A two-dimensional crystal of SnPbO2 (space group P4mm) (3-layer-thick film) was studied in r2SCAN+rVV10 (remark: doubtful), where its ionization potential (IP) equals 5.77 eV.
Within GGA-PBEsol, the point defect Sb_Si in GeSiO4 (space group C222_1) (on 1 of 4 sublattice sites) is found to have a length of lattice vector a of 7.278 angstrom, a b lattice parameter of 6.965 angstrom, a lattice constant c of 7.414 angstrom, an avg. dopant–NN distance (4 neighbors) of 1.983 angstrom and a change in average atomic volume of 7.285 %.
Within LDA, the InScN2 (10-10) surface (space group R-3m) (d_slab = 3.8 Å) is found to have an electron affinity of 4.04 eV.
Within rev-vdW-DF2, the neutral point defect Va_Se (site 4 of 5) in Mo2W2Se5Te3 (space group P3m1) (36 atoms per supercell, pure elements as reference) is found to have a defect formation enthalpy ΔHf of 3.45 eV.
the face-centered cubic copper (111) surface (d_slab = 12.6 Å) was studied in GGA-PBE, where its mean nearest-neighbor separation equals 2.557 angstrom, its distance between the top and bottom atomic planes of the slab equals 10.43 angstrom and its separation of the closest pair of atoms equals 2.555 angstrom.
A neutral Si vacancy (next to 1 Ge and 3 Si) in GeSi3 (space group P3m1) (72-atom cell, Si-rich) was studied in GGA-PBE (remark: doubtful: it includes the strain energy of another functional's geometry), where its defect formation enthalpy ΔHf equals 2.87 eV.
Within GGA-PBEsol, the Al4Ni3Pt (110) surface (space group P4/mmm) (d_slab = 6.1 Å) is found to have an average DOS within approximately ±0.2 eV of the Fermi level of 0.440 states/eV per atom.
the Hg2SeTe (11-20) surface (space group R3m) (d_slab = 6.7 Å) was studied in GGA-PBE, where its ionization potential (IP) equals 5.05 eV.
A sheet of 1T-HfS2 (space group P-3m1) (3 layers) was studied in PBE+D3(BJ), where its electron affinity equals 5.21 eV.
A (010) slab of CrAs (chromium arsenide) (space group Pnma) (d_slab = 5.4 Å) was studied in PET-OMat-S (machine-learned potential), where its γ_surf equals 1.44 J m-2.
Within r²SCAN, the Co5Ru (001) surface (space group P2/m) (d_slab = 12.4 Å) is found to have an average DOS within approximately ±0.2 eV of the Fermi level of 0.838 states/eV per atom, a spin polarization around the Fermi energy of -40.04 % and a largest on-site spin moment of 1.990 μ_B.
The point defect Zn_Si in A15 trichromium silicide (Zn doping level: 25%) was studied in SCAN, where its average DOS within approximately ±0.4 eV of the Fermi level equals 0.644 states/eV per atom.
A two-dimensional crystal of ReMoS4 (space group Cm) (2-layer-thick film) was studied in LDA, where its average DOS within approximately ±0.2 eV of the Fermi level equals 0.436 states/eV per atom.
A neutral C vacancy in 3C-SiC (space group F-43m) (32-atom cell) was studied in r²SCAN, where its total spin moment per cell equals 2 μ_B and its largest on-site spin moment equals 0.132 μ_B.
Within LDA, Sn2Ni2ZrHf (space group R3m) is found to have a K0 of 147 GPa.
the Ba2Si3Ge (010) surface (space group Imm2) (d_slab = 9.4 Å) was studied in PBE+D3 (remark: doubtful: it includes the strain energy of another functional's geometry), where its γ_surf equals 0.85 J m-2.
Within GGA-PBEsol, the point defect B_C in PdNa2C2 (space group P-3m1) (biaxially strained by -2% in the ordered crystal's own (0001) plane, 1 out of 12) is found to have a total spin moment per cell of 0.999 μ_B and a largest on-site spin moment of 0.243 μ_B.
Within optB88-vdW, orthorhombic platinum silicide (space group Pnma) is found to have an average DOS within approximately ±0.2 eV of the Fermi level of 0.223 states/eV per atom.
the SnPbTe2 (11-20) surface (space group R-3m) (d_slab = 6.7 Å) was studied in LDA, where its γ_surf equals 0.57 J m-2.
zinc-blende aluminum arsenide was studied in LDA, where its calculated E_gap equals 1.40 eV. Measurements on it find a band gap of 2.16 eV (approximate).
Within WC, MnNbSi (space group P-62m) is found to have an average DOS within approximately ±0.4 eV of the Fermi level of 0.739 states/eV per atom, a spin polarization around the Fermi energy of 19.81 % and a largest on-site spin moment of 0.665 μ_B.
Within GGA-PBEsol, the neutral point defect Va_Sc in GaScN2 (space group P3m1) (36 atoms per supercell, pure elements as reference) (remark: doubtful: the run may have ended in a false, metastable or unconverged electronic or spin state) is found to have a defect formation enthalpy ΔHf of 10.29 eV.
Within HSEsol, the point defect I_Te (site 2 of 3) in a sheet of Bi2Sb2Se3Te3 (on 1 of 6 sublattice sites) (remark: doubtful) is found to have a work function φ of 4.77 eV.
Within GGA-PBE, a film, in (100) orientation, of IrTiSi2 (ca. 8 Å thick, in the ordered crystal's own setting) is found to have a work function φ of 4.68 eV.
monoclinic sodium carbonate was studied in PBE0@PBE, where its calculated widest DOS gap near the Fermi level EF equals 6.429 eV and its calculated ε(lowest unoccupied) − ε(highest occupied) equals 6.429 eV.
A (001) slab of HfZrO4 (HZO) (space group P2_1) (d_slab = 15.9 Å) was studied in GGA-PBEsol, where its ionization potential (IP) equals 4.18 eV.
Within PBE+D3(BJ), WTaSSe3 (space group P3m1) is found to have a length of lattice vector a of 3.321 angstrom and a lattice constant c of 12.51 angstrom.
Within SevenNet-0 (machine-learned potential), CrFeTe2 (space group P-3m1) is found to have a formation enthalpy of -0.04 eV per atom.
the Al2GeSiO7 (010) surface (space group Cm) (d_slab = 11.8 Å) was studied in GGA-PBEsol, where its electron affinity equals 4.21 eV.
Within GGA-PBE, the neutral point defect Va_Al in a sheet of AlN (aluminum nitride) (32-atom supercell) is found to have a total spin moment per cell of 3 μ_B and a largest on-site spin moment of 0.575 μ_B.
Within GGA-PBEsol, ZnCd2MgS4 (space group P3m1) is found to have a volume of 22.8 Å^3/atom.
The neutral point defect Va_Ti (site 1 of 4) in NbTi2CN2 (space group Amm2) (24 atoms per supercell, pure elements as reference) was studied in r²SCAN, where its defect formation enthalpy ΔHf equals 4.15 eV.